First-principles data

* Ba5P9 in Fdd2, (010) surface, ending in Ba over 2 P: r²SCAN+rVV10 surface energy σ 0.65 J/m^2
* orthorhombic chromium(II) chloride (110) in Pnnm, No. 58, terminated by Cl over Cl and 2 Cr: r²SCAN+U surface energy σ 0.09 J/m^2
* Ba3Fe2Ge4O14 in C2, (100) surface, ending in half a plane of BaFe2 over 2 O: r²SCAN+U surface energy σ 1.28 J/m^2
* Pd3Te4 in C2/m, (100) surface, ending in Pd over Te: DFT (r2SCAN) surface energy σ 0.28 J/m^2